Computed values

## the reaction MoH2Cp2* → MoH2(cyclo[CCHCHCHCH])(Cp)* + H* on Mo(321) precovered with 6.6 CO per nm², 1.67 nm² cell
r2SCAN+rVV10//rev-vdW-DF2 results
remark: the same calculation in rev-vdW-DF2 missed its lab check on clean surfaces' barriers; an adsorbate's ring lies on the surface, and has nearly left its metal; the barrier may be too low, as DFT didn't follow the whole path; DFT didn't follow the whole path
activation energy (Ea) relative to the adsorbed reactant state: 0.44 eV